At the SOGGA level, Sn2PbGe2STe4 in No. 1 shows an optical transition energy (median) of 1.809 eV.